Simulation summary

compound; space group; case; functional; result
CuMo₈; No. 139; in the unit cell of TiMo₈; r2SCAN meta-GGA; "mean nearest-neighbour distance 2.711 Å; mean Cu-site bond distance (CN = 8) 2.741 Å"
Ge3Si3C4; Imm2; +1.5% shear strain between [010] and [100]; r2SCAN+D3(BJ); D(E) averaged from about 0.2 eV below to about 0.2 eV above EF 0.115 states/eV per atom
Mg3ZnV2O8; R-3m; -1.2% uniaxial strain along [0001]; r2SCAN meta-GGA; "largest atomic spin magnetic moment 1.033 μB; strain energy 1.186 meV per atom; uniaxial stress σ (positive in tension) -2.795 GPa"
KCN; No. 9; at 0.5 gigapascals; PET-MAD-S 1.6+D3(BJ) (machine-learned potential); volume per atom 21.7 Å3/atom